According to r²SCAN+rVV10, HNMe2 adsorbed on hydroxylated tetragonal SrTiO3(001), SrO-ended, with 3.3 OH that bridge two Sr and 3.3 lattice OH per nm² (undissociated, 0.83 molecules/nm²) (remark: the real surface's reconstruction is left out; the surface is metastable, as it has a lower form) has a shortest N-Sr bond length between adsorbate and surface of 2.79 Å, a shortest hydrogen bond donated by the adsorbate's N-H group, H···O distance of 1.95 Å and a largest Δr(N–H) upon adsorption of 0.016 Å.